Simulation summary

When hexagonal close-packed Ti (+1.5% uniaxial strain along [1-100], other dimensions held) is calculated with MEAM (force field), the E_strained − E_unstrained is 2.042 meV/atom and the stress along the uniaxial loading direction (positive for tension) is 2.439 GPa.

We ran DFT-PBEsol on GeSi2O6 (#5) (+2% biaxial strain in the (001) plane) and found that its E_strained − E_unstrained is 1.670 meV/atom and its mean in-plane normal stress in the tension-positive convention is 1.356 GPa.

We ran DFT-HSE06 on KFeTe2 (C2/c) (+3% biaxial strain in the (010) plane) (remark: doubtful: it includes the strain energy of another functional's geometry) and found that its E_strained − E_unstrained is -6.643 meV/atom.

When NaNO2 (Imm2) (+1% uniaxial strain along [010]) is calculated with PBE+D3, the E_strained − E_unstrained is 0.171 meV/atom and the stress along the uniaxial loading direction (positive for tension) is 0.526 GPa.

We ran SevenNet-0 (machine-learned potential) on LaVO3 (#62) (-1% biaxial strain in the (001) plane) and found that its E_strained − E_unstrained is 1.254 meV/atom and its mean in-plane normal stress in the tension-positive convention is -1.428 GPa.

We ran SevenNet-l3i5 (machine-learned potential) on Sc4In3N7 (#12) (-1% uniaxial strain along [010]) and found that its E_strained − E_unstrained is 0.991 meV/atom and its stress along the uniaxial loading direction (positive for tension) is -2.635 GPa.

We ran DFT (LDA) on MgZn3O4 (#8) (+1.2% biaxial strain in the (100) plane) (remark: doubtful: it includes the strain energy of another functional's geometry) and found that its E_strained − E_unstrained is 5.911 meV/atom.

When TiGe2O6 (#5) (+1.5% uniaxial strain along [001]) is calculated with DFT-PBEsol, the E_strained − E_unstrained is 0.385 meV/atom and the stress along the uniaxial loading direction (positive for tension) is 0.784 GPa.

When BaSrHf2O6 (#123) (-1% uniaxial strain along [001]) is calculated with DFT-PBEsol, the E_strained − E_unstrained is 1.573 meV/atom and the stress along the uniaxial loading direction (positive for tension) is -3.427 GPa.

We ran SevenNet-l3i5 (machine-learned potential) on In2PSb (#156) (+1.5% uniaxial strain along [0001]) and found that its E_strained − E_unstrained is 1.472 meV/atom and its stress along the uniaxial loading direction (positive for tension) is 1.003 GPa.

When MgZnO2 (#123) (-2.4% uniaxial strain along [110]) is calculated with rigid-ion Morse (force field), the E_strained − E_unstrained is 4.651 meV/atom and the stress along the uniaxial loading direction (positive for tension) is -6.994 GPa.

When a sheet of SnGeSe2 (+2% uniaxial strain along a shortest lattice vector) is calculated with DFT (LDA), the E_strained − E_unstrained is 1.804 meV/atom and the uniaxial stress as force per unit width (positive for tension) is 0.689 N/m.

When NbW2MoSe8 (#25) (-3.6% uniaxial strain along [001], other dimensions held) is calculated with GFN1-xTB (tight binding), the E_strained − E_unstrained is 11.81 meV/atom and the stress along the uniaxial loading direction (positive for tension) is -5.771 GPa.

When Al4P3Sb (#160) (+2% uniaxial strain along [0001], other dimensions held) is calculated with PET-MAD-S 1.6+D3(BJ) (machine-learned potential), the E_strained − E_unstrained is 3.918 meV/atom and the stress along the uniaxial loading direction (positive for tension) is 2.843 GPa.

When NbMo5N6 (#12) (-1.5% uniaxial strain along [001]) is calculated with PET-OMat-S (machine-learned potential), the E_strained − E_unstrained is 4.339 meV/atom and the stress along the uniaxial loading direction (positive for tension) is -9.157 GPa.

We ran DFT-PBE on La2O2Te (#139) (+2% biaxial strain in the (001) plane, other dimensions held) and found that its E_strained − E_unstrained is 9.433 meV/atom and its mean in-plane normal stress in the tension-positive convention is 3.345 GPa.

We ran DFT-PBE on Hf5CuSn3 (P63/mcm) (+2% biaxial strain in the (0001) plane, other dimensions held) (remark: doubtful: it includes the strain energy of another functional's geometry) and found that its E_strained − E_unstrained is -13.55 meV/atom.

We ran PET-OMat-S (machine-learned potential) on Pb2FeTaO6 (Pmm2) (-1% biaxial strain in the (010) plane) (remark: not the ground state) and found that its E_strained − E_unstrained is 1.962 meV/atom and its mean in-plane normal stress in the tension-positive convention is -2.468 GPa.

We ran Tersoff (force field) on SiGe7 (#8) (-1% biaxial strain in the (010) plane) and found that its E_strained − E_unstrained is 2.539 meV/atom and its mean in-plane normal stress in the tension-positive convention is -1.858 GPa.

When Li8PbO6 (#148) (+0.8% uniaxial strain along [0001]) is calculated with WC, the E_strained − E_unstrained is 0.231 meV/atom and the stress along the uniaxial loading direction (positive for tension) is 1.015 GPa.

When MgScS2I (#119) (-0.75% biaxial strain in the (001) plane) is calculated with DFT-PBEsol, the E_strained − E_unstrained is 0.546 meV/atom and the mean in-plane normal stress in the tension-positive convention is -0.413 GPa.

When Pb6S3SeTe2 (#10) (+3% biaxial strain in the (001) plane) is calculated with PET-OMat-S (machine-learned potential), the E_strained − E_unstrained is 9.497 meV/atom and the mean in-plane normal stress in the tension-positive convention is 1.653 GPa.

We ran DFT-r2SCAN on D019 YAl3 (P63/mmc) (-2.4% biaxial strain in the (0001) plane) (remark: doubtful) and found that its E_strained − E_unstrained is 12.34 meV/atom.

When Co5Cu (P-3m1) (+1.6% biaxial strain in the (0001) plane, other dimensions held) is calculated with MACE-MPA-0 (machine-learned potential), the E_strained − E_unstrained is 7.701 meV/atom and the mean in-plane normal stress in the tension-positive convention is 6.607 GPa.